DFT results

| formula | system | theory | remark | high-frequency dielectric constant along a | ε^∞_bb | ε_∞ along c |
|---|---|---|---|---|---|---|
| perovskite (SrZrO3)_8 cell with La occupying 2 of the Sr positions and 1 more left vacant | lowest-energy ordering sampled, stress-free Pm structure, pseudocubic axes labeled so that a ≤ b ≤ c | DFT-PBEsol | the same calculation in PBEsol on the r2SCAN+rVV10 structure missed its lab check | 4.72 | 4.71 | 4.74 |
| NaTaO3 crystallized in a perovskite lattice | P21/c film in (111) orientation, strained +2% along both in-plane directions, a ≤ b ≤ c in the pseudocubic basis | DFT-PBEsol | the same calculation in PBEsol on the r2SCAN+rVV10 structure missed its lab check | 5.30 | 5.30 | 5.32 |
| perovskite BaZrO3 with 4 Zr replaced by Hf in a supercell of 8 formula units | stress-free crystal modeled by one SQS with P42/mmc symmetry, pseudocubic lattice constants a ≤ b ≤ c | PBEsol on r2SCAN+rVV10 geometries | this method missed its lab check | 4.83 | 4.83 | 4.83 |
| (La + W)-doped rutile TiO2 (16-f.u. cell, Ti sites substituted with 2 La and 1 W) | most stable configuration found, cell and ions fully relaxed, P1 symmetry, ideal rutile axes (a ≤ b) | DFT (LDA) | the same calculation in PBEsol on the r2SCAN+rVV10 structure missed its lab check; the rutile cell is partly reconstructed; the rutile cell can't hold a distortion that may lower it | 6.22 | 6.20 | 6.88 |
| Ga-doped anatase TiO2 with 2 Ga substituting for Ti and 1 oxygen vacancy per 24 formula units | most stable ordering identified (P2/m), optimized at zero stress, undistorted anatase axes labeled so that a ≤ b | DFT-PBEsol | the same calculation in PBEsol on the r2SCAN+rVV10 structure missed its lab check; its symmetry isn't settled | 6.47 | 6.23 | 5.98 |
| (Ga + Mo)-doped rutile TiO2 (16-f.u. cell, Ti sites substituted with 2 Ga and 1 Mo) | energetically lowest arrangement found, zero-stress geometry, Fmm2, a_rutile ≤ b_rutile (ideal rutile cell) | DFT (LDA) | the same calculation in PBEsol on the r2SCAN+rVV10 structure missed its lab check | 7.05 | 7.05 | 8.30 |
| anatase TiO2 with 1 In for Ti and 1 V for Ti in 16 formula units | lowest arrangement found, stress-free, space group P1, the ideal anatase cell's axes a ≤ b | DFT (LDA) | the same calculation in PBEsol on the r2SCAN+rVV10 structure missed its lab check | 6.76 | 6.61 | 6.19 |